First-principles data

K_i in amorphous Ta₄₀W₃₅Si₂₅, inserted into the largest voids, then relaxed, average over sites by r2SCAN meta-GGA (remark: a learned potential made the glass) => atoms-in-molecules (AIM) charge on K in its relaxed site 0.46 e, volume enclosed by the zero-flux surfaces around K at its equilibrium site 13.5 Å^3, on-site magnetic moment of potassium in its relaxed configuration 0 μB, separation of the potassium atom from its closest neighbor in the relaxed state 2.58 Å
tungsten diselenide (WSe₂), Se primary knock-on atom (PKA), 2H polytype, 3 W bonds, 150-atom cell, 0 K, lattice relaxed with r2SCAN+rVV10, recoil direction [-0.11 -0.89 1 -0.55], 104° from a bond, straight path passing 1.2 Å from the Se atom 4.9 Å ahead by r2SCAN molecular dynamics (remark: not checked against measurements) => excess energy of the relaxed damaged cell over the undamaged cell following a recoil of 11.9 eV 6.83 eV
vanadium-doped 2H-MoS₂ (P63/mmc) at a doping level of 5.8×10²⁰ atoms/cm³ (3.12% Mo-site substitution), layered bulk, periodic dopants (q = 0), undoped r2SCAN+rVV10 cell, w/o SOC by HSE06 on r2SCAN+rVV10 geometries (remark: not checked against measurements) => penetration of the Fermi level into the valence band 0.318 eV, conduction band minimum relative to the Fermi level 1.712 eV
a-InGaZnO₄, O atom (bonded to 1 In, 1 Ga and 1 Zn; 3.55 Å from the defect) at an O vacancy holding one H (charge -1; as H on metal; the missing O was bonded to 2 In and 2 Zn; nearest metals Zn at 1.8 Å, Zn at 2.0 Å, In at 2.1 Å, In at 2.6 Å and Zn at 3.8 Å) by LAK on r2SCAN geometries (remark: such values missed their lab check; a learned potential made the glass; it may ionize in a larger cell; metals trap two of the electrons, and in HSE06 such forms are almost never as stable as charge +1; the sign means little, as η is near 1) => nuclear quadrupole coupling constant C_Q of ¹⁷O -4.06 MHz
anatase titanium dioxide [I4₁/amd], V_Ti, spin magnetic moments of 1 and 0 μB in charge states -1 and -2, respectively, metastable in charge state -2 by HISS (remark: one charge is never the lowest (negative U); the host also self-traps holes; from an extrapolated curve; such barriers missed their lab check, and real ones can be far lower) => E_b,p (classical, CC diagram, q = -2 before capture) 0.23 eV
silver (Ag) [Fm-3m], vacancy-mediated Rh diffusion, replacing silver, with a silver-site vacancy as its partner by optB86b-vdW on r2SCAN geometries (remark: not checked against measurements) => 3D migration barrier 1.27 eV, peak energy of the highest impurity–vacancy exchange step, measured from the most strongly bound impurity–vacancy pair 1.27 eV, solute–vacancy binding energy (positive = attractive) 0.01 eV
bare Ir(111), Mg atom (in C5H5Mg; bonded to 5 C, and to 3 Ir of the surface) of reacted MgCp2 (split into C5H5Mg (on Ir) and C5H5 (on Ir)), coverage 0.98 per nm² by RPBE ΔSCF on r2SCAN+rVV10 geometries (remark: not checked against measurements; other products may be lower) => core-level Mg 2p3/2 binding-energy shift (relative to Mg bonded to 10 C in gaseous MgCp2, after adding the adsorbate-free surface's work function) -1.61 eV
reconstructed amorphous SiO₂ with free OH, plus 2.8 HCl per nm², recoil ejection of H2O from the surface, 1.018 eV recoil of H₂O as a whole along the outward surface normal, no covalent bonds to the surface, O 0.83 Å below the highest atom, 1.45 nm² cell, 0 K, single trajectory by r2SCAN molecular dynamics (remark: may be off, as the trajectory didn't conserve energy well; a learned potential made the glass) => force pulling the H₂O fragment back toward the surface at 133.3 fs 0.14 eV/Å, force pulling the H₂O fragment back toward the surface at 158.8 fs 0.08 eV/Å
Ga-Zn-O in the amorphous phase (Ga:Zn at. ratio 1:5), Ga atom (with a share of the trapped electrons; neighbours O at 1.91, 1.94 and 1.95 Å; nearest metal Zn at 2.42 Å; 1.6 Å from the defect) at an O vacancy with one H 2.8 Å away (charge -1; as H on metal; the missing O was bonded to 1 Ga and 2 Zn; the metals nearest to the vacant site are Zn at 1.5 Å, Ga at 1.6 Å, Zn at 1.9 Å, Zn at 3.2 Å and Zn at 3.5 Å) by LAK ΔSCF on r2SCAN geometries (remark: not checked against measurements; a learned potential made the glass; metals trap two of the electrons, and in HSE06 such forms are almost never as stable as charge +1; without the cell's charged background, about 0.2 eV higher per unit of positive charge) => Ga 2p BE shift vs. mean Ga BE of the defect-free film -0.27 eV
amorphous In-Ga oxide (In:Ga = 1:1), O atom (bonded to 1 In and 2 Ga; 3.84 Å from the defect) at interstitial H (charge -1; as a hydroxyl; nearest metals Ga at 2.4 Å, In at 2.5 Å, In at 2.6 Å, Ga at 3.1 Å and In at 3.2 Å) by LAK on r2SCAN geometries (remark: such values missed their lab check; a learned potential made the glass; metals trap two of the electrons, and in HSE06 such forms are almost never as stable as charge +1; includes a lasting rearrangement of the glass) => nuclear quadrupole coupling constant C_Q of ¹⁷O 3.59 MHz
non-defective Si-O bond near the SiO₂-on-4H-SiC interface (polar faces, model 4), 1.4 Å into the amorphous SiO2 from interface 1, the Si face, (0001), of 4H-SiC against SiO2, total charge 0, reaction: Si-O + H2O → Si-OH + H-O by HISS (remark: one path at one site in one model; not checked against measurements) => E_TS − E_IS 1.61 eV, reverse reaction barrier 0.74 eV, energy difference between final and initial states, E_f − E_i 0.87 eV
Ce-doped polar orthorhombic HfO₂ (Pca2₁) with Ce on 12.5% of cation sites, biaxially strained (0%) (001) film, single Hf₂₈Ce₄O₆₄ SQS, coherent polarization reversal by exchange of the polar and nonpolar spacer layers by DFT (PBEsol) (remark: not checked against measurements) => ΔE_sw (switching barrier) 55.6 meV per formula unit, reaction energy of polarization switching, E_final − E_initial, without dopant rearrangement 5.7 meV per formula unit, ½ΔP on switching, c-axis component 48.6 μC/cm2
gas-phase ligand-exchange reaction B(CH₃)₃ + GeH₄ → BH(CH₃)₂ + GeH₃CH₃ by transition-state theory with Eckart tunneling on r2SCAN-D4//ωB97X-D3(BJ) (remark: not checked against measurements) => log10 k_HPL at 100 °C (k in cm³/molecule/s) -33.6, log10 k_HPL at 200 °C (k in cm³/molecule/s) -29.4, log10 k_HPL at 300 °C (k in cm³/molecule/s) -26.7, log10 k_HPL at 400 °C (k in cm³/molecule/s) -24.7
zinc-blende SiGe, P_Si–Fᵢ, an ordered alloy, charge 0, Cs symmetry, local vibrational mode: the 5th highest of 7, in a phonon gap by r2SCAN meta-GGA (remark: its lab check passed, but had no case like this) => ²⁸Si→³⁰Si isotope shift of the harmonic frequency for one Si atom 1.83 Å from the defect's F -1.8 cm-1
B-substituted diamond (Fd-3m, B/(B+C) = 3.12%, B content 5.5×10²¹ cm⁻³), periodic charge-neutral doping, pristine r2SCAN lattice constants, SOC not included by r2SCAN meta-GGA (remark: the same calculation in HSE06 missed its lab check) => optical effective mass of the undoped host at the same hole concentration in the rigid-band approximation 0.552 m_0, unscreened ħω_p (undoped host, rigid bands, same hole concentration) 3.72 eV
zinc-blende boron arsenide, As_B–As_B, ground-state configuration in each charge state by HSEsol (remark: not checked against measurements) => algebraically smallest eigenvalue of P_ij, the elastic dipole tensor, in the +1 charge state with E_F at the valence-band edge (positive if the crystal expands) 21.0 eV, middle eigenvalue of the elastic dipole tensor, charge state +1, E_F at the valence band maximum (positive for lattice expansion) 32.4 eV, largest eigenvalue of the defect force-dipole tensor at charge +1, with the Fermi level at the valence band edge (positive when the defect expands the lattice) 38.1 eV